Calculated properties

bare Ru(10-10), surface Ru atom (bonded to 12 Ru; 3.0 Å below the surface's top heavy atom; one of 8 alike) by r²SCAN on r²SCAN+rVV10 geometries -> Bader charge of Ru (ground state) 0.02 e, Bader charge of Ru (with the core hole, counting its charge) -0.28 e